Calculations on wurtzite GaN alloyed with Sr and Ti at 8.33% and 8.33% of the cation sites, respectively (stress-free, one quasi-random Ga40Sr4Ti4N48 cell, uniform polarization reversal through the layered hexagonal structure) with r2SCAN meta-GGA (remark: the same calculation in r2SCAN+rVV10 missed its lab check; real films switch at far lower fields) yield a forward-switching intrinsic Ec, from the steepest gradient of the energy–polarization path of 37.0 MV/cm and an ideal coercive field from the steepest point of the switching energy profile, backward of 37.1 MV/cm.
Calculations on polar orthorhombic (Pca21) Hf0.5Zr0.5O2 with Ti on 6.25% of the cation sites ((111) film at -2% biaxial strain, one quasi-random Hf15Zr15Ti2O64 cell, uniform polarization reversal with the polar and spacer layers swapping roles) with DFT-LDA (remark: the same calculation in r2SCAN+rVV10 missed its lab check; real films switch at far lower fields) yield a forward-switching intrinsic Ec, from the steepest gradient of the energy–polarization path of 11.8 MV/cm and an ideal coercive field from the steepest point of the switching energy profile, backward of 11.7 MV/cm.
With DFT (PBEsol), we obtain for the polar Pca2₁ phase of Hf₀.₅Zr₀.₅O₂ with 6.25 cat.% Ge ((111) film at -1% biaxial strain, one quasi-random Hf15Zr15Ge2O64 cell, uniform polarization reversal through the tetragonal structure) (remark: the same calculation in r2SCAN+rVV10 missed its lab check; the tetragonal structure is distorted; real films switch at far lower fields) a forward-switching intrinsic Ec, from the steepest gradient of the energy–polarization path of 7.1 MV/cm and an ideal coercive field from the steepest point of the switching energy profile, backward of 9.4 MV/cm.
With r²SCAN+rVV10, we obtain for lanthanum-doped HfO₂ in the polar Pca2_1 phase, La on 6.25% of cation sites with compensating V_O on 1.56% of O sites (stress-free, one quasi-random Hf30La2O63 cell, uniform polarization reversal with the polar and spacer layers swapping roles) (remark: this method missed its lab check; another path to the same state is lower; real films switch at far lower fields) a forward-switching intrinsic Ec, from the steepest gradient of the energy–polarization path of 15.1 MV/cm and an ideal coercive field from the steepest point of the switching energy profile, backward of 10.8 MV/cm.
Calculations on polar orthorhombic (Pca21) ZrO2 with Ce on 6.25% of the cation sites ((111) film at +3% biaxial strain, one quasi-random Zr30Ce2O64 cell, uniform polarization reversal with oxygen crossing the cation planes, through Pbcm) with DFT (PBEsol) (remark: the same calculation in r2SCAN+rVV10 missed its lab check; real films switch at far lower fields) yield a forward-switching intrinsic Ec, from the steepest gradient of the energy–polarization path of 15.0 MV/cm and an ideal coercive field from the steepest point of the switching energy profile, backward of 15.3 MV/cm.
Calculations on ZrO₂ in the polar orthorhombic Pca2_1 structure with Gd replacing 6.25% and Ce replacing 3.12% of the cations, charge-balanced by vacancies on 1.56% of the O sites (stress-free, one quasi-random Zr29Gd2CeO63 cell, uniform polarization reversal with the polar and spacer layers swapping roles) with r²SCAN+rVV10 (remark: this method missed its lab check; real films switch at far lower fields) yield a forward-switching intrinsic Ec, from the steepest gradient of the energy–polarization path of 7.0 MV/cm and an ideal coercive field from the steepest point of the switching energy profile, backward of 4.1 MV/cm.
Calculations on polar orthorhombic (Pca21) HfO2 with Si on 6.25% of the cation sites ((111) film at 0% biaxial strain, one quasi-random Hf30Si2O64 cell, uniform polarization reversal with oxygen crossing the cation planes, through Pbcm) with r2SCAN meta-GGA (remark: the same calculation in r2SCAN+rVV10 missed its lab check; real films switch at far lower fields) yield a forward-switching intrinsic Ec, from the steepest gradient of the energy–polarization path of 19.7 MV/cm and an ideal coercive field from the steepest point of the switching energy profile, backward of 20.3 MV/cm.
Calculations on wurtzite-type Al₀.₇₅Sc₀.₂₅N with lanthanum substituted on 8.33% of the cation sites (stress-free, one quasi-random Al32Sc12La4N48 cell, uniform polarization reversal through the layered hexagonal structure) with r²SCAN+rVV10 (remark: this method missed its lab check; real films switch at far lower fields) yield a forward-switching intrinsic Ec, from the steepest gradient of the energy–polarization path of 22.1 MV/cm and an ideal coercive field from the steepest point of the switching energy profile, backward of 22.0 MV/cm.
Calculations on iron-doped HfO₂ in the polar Pca2_1 phase, Fe on 6.25% of cation sites with compensating V_O on 1.56% of O sites (stress-free, one quasi-random Hf30Fe2O63 cell, uniform polarization reversal with the polar and spacer layers swapping roles) with r²SCAN+rVV10 (remark: this method missed its lab check; another path to the same state is lower; real films switch at far lower fields) yield a forward-switching intrinsic Ec, from the steepest gradient of the energy–polarization path of 15.6 MV/cm and an ideal coercive field from the steepest point of the switching energy profile, backward of 13.5 MV/cm.
Calculations on wurtzite Al0.75Sc0.25N with Hf on 6.25% of the cation sites and compensating vacancies on 2.08% of the cation sites (stress-free, one quasi-random Al32Sc12Hf3N48 cell, uniform polarization reversal through the layered hexagonal structure) with r²SCAN+rVV10 (remark: this method missed its lab check; real films switch at far lower fields) yield a forward-switching intrinsic Ec, from the steepest gradient of the energy–polarization path of 13.1 MV/cm and an ideal coercive field from the steepest point of the switching energy profile, backward of 12.1 MV/cm.
Calculations on gadolinium-doped Hf₀.₅Zr₀.₅O₂ in the polar Pca2_1 phase, Gd on 6.25% of cation sites with compensating V_O on 1.56% of O sites ((111) film at -2% biaxial strain, one quasi-random Hf15Zr15Gd2O63 cell, uniform polarization reversal with oxygen crossing the cation planes, through Pbcm) with r2SCAN meta-GGA (remark: the same calculation in r2SCAN+rVV10 missed its lab check; real films switch at far lower fields) yield a forward-switching intrinsic Ec, from the steepest gradient of the energy–polarization path of 16.3 MV/cm and an ideal coercive field from the steepest point of the switching energy profile, backward of 15.5 MV/cm.
With DFT-LDA, we obtain for HfO₂ in the polar orthorhombic Pca2_1 structure with Y replacing 6.25% and Ce replacing 3.12% of the cations, charge-balanced by vacancies on 1.56% of the O sites (stress-free, one quasi-random Hf29Y2CeO63 cell, uniform polarization reversal with oxygen crossing the cation planes, through Pbcm) (remark: the same calculation in r2SCAN+rVV10 missed its lab check; real films switch at far lower fields) a forward-switching intrinsic Ec, from the steepest gradient of the energy–polarization path of 17.6 MV/cm and an ideal coercive field from the steepest point of the switching energy profile, backward of 19.7 MV/cm.
Calculations on the polar Pca2₁ phase of Hf₀.₅Zr₀.₅O₂ with 6.25 cat.% Ce ((111) film at 0% biaxial strain, one quasi-random Hf15Zr15Ce2O64 cell, uniform polarization reversal with oxygen crossing the cation planes, through Pbcm) with DFT-LDA (remark: the same calculation in r2SCAN+rVV10 missed its lab check; real films switch at far lower fields) yield a forward-switching intrinsic Ec, from the steepest gradient of the energy–polarization path of 16.7 MV/cm and an ideal coercive field from the steepest point of the switching energy profile, backward of 17.0 MV/cm.
Calculations on the polar o-phase of ZrO₂ (Pca2_1) with Ge substituting 6.25% of the cations and 3.12% of the O sites left vacant without charge compensation (stress-free, one quasi-random Zr30Ge2O62 cell, uniform polarization reversal with oxygen crossing the cation planes, through Pbcm) with DFT (PBEsol) (remark: the same calculation in r2SCAN+rVV10 missed its lab check; real films switch at far lower fields) yield a forward-switching intrinsic Ec, from the steepest gradient of the energy–polarization path of 12.8 MV/cm and an ideal coercive field from the steepest point of the switching energy profile, backward of 12.9 MV/cm.
Calculations on wurtzite-type AlN with yttrium substituted on 16.7% of the cation sites ((0001) film at -2% biaxial strain, one quasi-random Al40Y8N48 cell, uniform polarization reversal through the layered hexagonal structure) with DFT-LDA (remark: the same calculation in r2SCAN+rVV10 missed its lab check; real films switch at far lower fields) yield a forward-switching intrinsic Ec, from the steepest gradient of the energy–polarization path of 41.1 MV/cm and an ideal coercive field from the steepest point of the switching energy profile, backward of 40.6 MV/cm.
Calculations on polar orthorhombic (Pca21) Hf0.5Zr0.5O2 with Ti on 12.5% of the cation sites (stress-free, one quasi-random Hf14Zr14Ti4O64 cell, uniform polarization reversal through the tetragonal structure) with r2SCAN meta-GGA (remark: the same calculation in r2SCAN+rVV10 missed its lab check; the tetragonal structure is distorted; real films switch at far lower fields) yield a forward-switching intrinsic Ec, from the steepest gradient of the energy–polarization path of 10.2 MV/cm and an ideal coercive field from the steepest point of the switching energy profile, backward of 8.0 MV/cm.
With r2SCAN meta-GGA, we obtain for the polar Pca2₁ phase of Hf₀.₅Zr₀.₅O₂ with 12.5 cat.% Sn (stress-free, one quasi-random Hf14Zr14Sn4O64 cell, uniform polarization reversal with oxygen crossing the cation planes, through Pbcm) (remark: the same calculation in r2SCAN+rVV10 missed its lab check; real films switch at far lower fields) a forward-switching intrinsic Ec, from the steepest gradient of the energy–polarization path of 15.4 MV/cm and an ideal coercive field from the steepest point of the switching energy profile, backward of 15.5 MV/cm.
Calculations on wurtzite-type Al₀.₆₇Sc₀.₃₃N with boron substituted on 16.7% of the cation sites ((0001) film at +1% biaxial strain, one quasi-random Al24Sc16B8N48 cell, uniform polarization reversal through the layered hexagonal structure) with r2SCAN meta-GGA (remark: the same calculation in r2SCAN+rVV10 missed its lab check; real films switch at far lower fields) yield a forward-switching intrinsic Ec, from the steepest gradient of the energy–polarization path of 37.4 MV/cm and an ideal coercive field from the steepest point of the switching energy profile, backward of 24.6 MV/cm.
Calculations on cadmium-doped Hf₀.₅Zr₀.₅O₂ in the polar Pca2_1 phase, Cd on 3.12% of cation sites with compensating V_O on 1.56% of O sites (stress-free, one quasi-random Zr16Hf15CdO63 cell, uniform polarization reversal with oxygen crossing the cation planes, through Pbcm) with r2SCAN meta-GGA (remark: the same calculation in r2SCAN+rVV10 missed its lab check; real films switch at far lower fields) yield a forward-switching intrinsic Ec, from the steepest gradient of the energy–polarization path of 17.0 MV/cm and an ideal coercive field from the steepest point of the switching energy profile, backward of 17.1 MV/cm.
With r2SCAN meta-GGA, we obtain for polar orthorhombic (Pca21) ZrO2 with Si on 6.25% of the cation sites (stress-free, one quasi-random Zr30Si2O64 cell, uniform polarization reversal with the polar and spacer layers swapping roles) (remark: the same calculation in r2SCAN+rVV10 missed its lab check; real films switch at far lower fields) a forward-switching intrinsic Ec, from the steepest gradient of the energy–polarization path of 23.8 MV/cm and an ideal coercive field from the steepest point of the switching energy profile, backward of 6.8 MV/cm.
With DFT (PBEsol), we obtain for aluminum-doped HfO₂ in the polar Pca2_1 phase, Al on 6.25% of cation sites with compensating V_O on 1.56% of O sites ((001) film at -1% biaxial strain, one quasi-random Hf30Al2O63 cell, uniform polarization reversal with oxygen crossing the cation planes, through Pbcm) (remark: the same calculation in r2SCAN+rVV10 missed its lab check; real films switch at far lower fields) a forward-switching intrinsic Ec, from the steepest gradient of the energy–polarization path of 18.8 MV/cm and an ideal coercive field from the steepest point of the switching energy profile, backward of 15.6 MV/cm.
With r²SCAN+rVV10, we obtain for wurtzite-type GaN with scandium substituted on 8.33% of the cation sites (stress-free, one quasi-random Ga44Sc4N48 cell, uniform polarization reversal through the layered hexagonal structure) (remark: this method missed its lab check; real films switch at far lower fields) a forward-switching intrinsic Ec, from the steepest gradient of the energy–polarization path of 35.9 MV/cm and an ideal coercive field from the steepest point of the switching energy profile, backward of 35.9 MV/cm.
Calculations on ZrO₂ in the polar orthorhombic Pca2_1 structure with Y replacing 6.25% and Ce replacing 3.12% of the cations, charge-balanced by vacancies on 1.56% of the O sites (stress-free, one quasi-random Zr29Y2CeO63 cell, uniform polarization reversal through the tetragonal structure) with DFT (PBEsol) (remark: the same calculation in r2SCAN+rVV10 missed its lab check; real films switch at far lower fields) yield a forward-switching intrinsic Ec, from the steepest gradient of the energy–polarization path of 7.1 MV/cm and an ideal coercive field from the steepest point of the switching energy profile, backward of 4.9 MV/cm.
With r²SCAN+rVV10, we obtain for wurtzite AlN alloyed with Zn and Si at 8.33% and 8.33% of the cation sites, respectively ((0001) film at 0% biaxial strain, one quasi-random Al40Zn4Si4N48 cell, uniform polarization reversal through the layered hexagonal structure) (remark: this method missed its lab check; real films switch at far lower fields) a forward-switching intrinsic Ec, from the steepest gradient of the energy–polarization path of 39.1 MV/cm and an ideal coercive field from the steepest point of the switching energy profile, backward of 39.8 MV/cm.